First-principles data

Task: estimate the MS-PBEl result for Ga substituting for In in AgInSn (F-43m) (1 in 8).
Answer: substitution energy 0.2 eV

Q: What does r²SCAN give for Co8Si (No. 139)?
A: The lattice constant a is 7.450 Å, the lattice constant c is 3.521 Å, the density is 8.490 g/cm³, the mean distance to the nearest neighbour is 2.460 Å and the shortest distance between two atoms is 2.442 Å.

Q: What does r2SCAN+rVV10 give for TaW6Al (No. 123)?
A: The density of states within about 0.4 eV of the Fermi level is 0.656 states/eV per atom.

Task: estimate the rev-vdW-DF2 result for carbon at the nitrogen position (C_N) in BaPdN (No. 131) (substitution level 1/8) (remark: doubtful: it includes the strain energy of another functional's geometry).
Answer: substitution energy 1.6 eV

Q: What does GGA-PBEsol give for the (110) surface of CeSi2 (I41/amd) (10.0 Å film) (remark: doubtful: the average over energy may be far from the value at the Fermi level itself, and can even change the other way)?
A: The density of states within about 0.2 eV of the Fermi level is 2.034 states/eV per atom.

Q: What does GGA-PBEsol give for a neutral Ge vacancy (site 2 of 5) in Ti5Pt4NiGe5 (Cm) (45-atom cell) (remark: doubtful: the moment doesn't fit the electron count, so bands are partly filled on this k-mesh)?
A: The calculated widest gap near the Fermi level is 0.245 eV and the calculated gap between filled and empty levels is 0.000 eV.

Task: estimate the GGA-PBEsol result for the (001) surface plane of KICl2 (potassium dichloroiodate) (No. 15) (thickness t = 13.0 Å).
Answer: calculated smallest direct gap 2.471 eV

Task: estimate the LDA result for rhenium at the niobium position (Re_Nb) in Cu3Au-type NbIr3 (substitution level 1/8).
Answer: density of states within about 0.4 eV of the Fermi level 0.483 states/eV per atom